DFT results

Task: estimate the SevenNet-l3i5 (machine-learned potential) result for a (110)-oriented surface of tetragonal Hf3Si in I-4, no. 82 (7.6 Å thin film).
Answer: surface energy 1.6 J/m^2

Q: What does DFT-r2SCAN give for a (010)-oriented surface of monoclinic IrY2Si2 in C2/m, no. 12 (4.2 Å thin film)?
A: The surface energy is 1.7 J/m^2.

Task: estimate the DFT (LDA) result for a (110)-oriented surface of tetragonal NiPt4 in I4/m, no. 87 (12.9 Å thin film) (remark: doubtful: it includes the strain energy of another functional's geometry).
Answer: surface energy 2.9 J/m^2

Task: estimate the DFT-r2SCAN result for a (11-20)-oriented surface of rhombohedral B2PSb in R3m, no. 160 (5.2 Å thin film).
Answer: surface energy 1.3 J/m^2

Q: What does SG4 give for the (100) surface of BaInP in Pnma (7.6 Å film) (remark: doubtful: it includes the strain energy of another functional's geometry)?
A: The surface energy is 0.8 J/m^2.

Task: estimate the DFT-PBEsol result for the (100) surface of Nb2W2Mo3 in C2/m (9.9 Å film).
Answer: surface energy 3.4 J/m^2

Q: What does DFT (LDA) give for a (001)-oriented surface of orthorhombic ZnCaO2 in Pnma, no. 62 (10.7 Å thin film) (remark: doubtful: it includes the strain energy of another functional's geometry)?
A: The surface energy is 1.4 J/m^2.

Task: estimate the DFT-HSE06 result for the (010) surface of BaMo2F8 in Immm (8.3 Å film) (remark: not the ground state).
Answer: surface energy 0.1 J/m^2

Task: estimate the CHGNet 0.3.0+D3(BJ) (machine-learned potential) result for the (11-20) surface of RbFeO6I in P312 (10.1 Å film).
Answer: surface energy 0.7 J/m^2

Q: What does r2SCAN+rVV10 give for the (010) surface of Pd6Ag5Bi in Cmmm (12.5 Å film)?
A: The surface energy is 1.6 J/m^2.

Task: estimate the PET-OMAD-S (machine-learned potential) result for a (110)-oriented surface of tetragonal Mg2Ba3 in P4/mmm, no. 123 (9.1 Å thin film).
Answer: surface energy 0.3 J/m^2

Q: What does DFT-HSE06 give for a (010)-oriented surface of monoclinic IrRb4O4 in C2/m, no. 12 (9.7 Å thin film) (remark: doubtful: two programs disagree under PBEsol)?
A: The surface energy is 0.6 J/m^2.

Task: estimate the DFT-PBEsol result for a (100)-oriented surface of tetragonal Y2La2Ge2O in I4/mmm, no. 139 (6.8 Å thin film).
Answer: surface energy 1.2 J/m^2

Q: What does optB88-vdW give for a (101)-oriented surface of tetragonal WTi4Ge3 in I4/mcm, no. 140 (9.0 Å thin film) (remark: doubtful: it includes the strain energy of another functional's geometry)?
A: The surface energy is 2.0 J/m^2.

Q: What does PET-OMAD-S (machine-learned potential) give for the (10-11) surface of SrO in P63/mmc (11.9 Å film)?
A: The surface energy is 1.0 J/m^2.

Task: estimate the DFT-PBEsol result for a (10-11)-oriented surface of hexagonal Ni6HfGe6 in P6/mmm, no. 191 (3.8 Å thin film).
Answer: surface energy 1.5 J/m^2